Compound	Space group	Case	Functional	Ionization energy [eV]	measured
TiSi3C4	P3m1	(11-20) surface, 7.8 Å film	LDA	4.9	-
stishovite (silica)	P42/mnm, #136	(100) facet, 8.5 Å thick	PBE0@PBE	10.4	SiO2 (amorphous): ionisation energy 9.4 eV
Hf3SSe5	R3, #146	ultrathin sheet, layer number N = 1	LDA	5.9	-
molybdenum disulfide	-	ultrathin sheet	rSCAN	6.2	-
In5NP3As	Imm2, #44	(010) facet, 8.2 Å thick	HSE06	5.3	-
arsenic trisulfide	P-1, #2	ultrathin sheet, 2 ML	HSE06@PBE	6.1	-
orthorhombic barium bromide	-	(001) facet, 4.9 Å thick	PBE0@PBE	8.6	-
osmium diselenide	-	thin film exposing the (001) face, approximately 9 Å thick	PBE	4.7	-